Computed values

Q: What does HSE06 give for interstitial Ti in monoclinic HfO2 (space group P21/c) (charge +3, spin 1/2, about C1 symmetry, nucleus: Hf with 7 O at 2.02 to 2.28 Å, 3.44 Å from the atom with the most spin) (remark: hardly checked against measurements for such a metal; the isotropic part lacks core polarization)?
A: The ¹⁷⁷Hf HFC principal value A<sub>ii</sub> (lowest in magnitude) is 5.68 MHz, the intermediate-magnitude principal value of the ¹⁷⁷Hf hyperfine tensor is 5.80 MHz and the largest-magnitude principal value of the ¹⁷⁷Hf hyperfine tensor is 6.71 MHz.